{"formula": "am-InGaZnO4 with a surface OH concentration of 6.9 per nm²", "case": "Zr atom (in C4H13N2OZr; bonded to O and 2 N, and to 2 O of the surface) of the adsorbed product of the step O-Zr(NMe2)3* + H2O → O-Zr(NMe2)2(OH)* + HNMe2 (earlier: Zr(NMe2)4 binds at O-H and loses NMe2 as HNMe2), areal coverage of 0.86 per square nanometer", "xc": "r²SCAN+rVV10", "remark": "one small patch, and a learned potential made the glass; the surface is metastable, as it has a lower form; the product may have lower forms", "d(Zr–O) [angstrom]": 2.06, "smallest bonded Zr–N distance [angstrom]": 2.07, "longest Zr–N bond [angstrom]": 2.30, "shortest adsorbate–surface Zr–O distance [angstrom]": 1.93, "d_max(Zr–O) to the surface [angstrom]": 2.16, "height relative to the topmost heavy atom of the surface before adsorption [angstrom]": 0.1}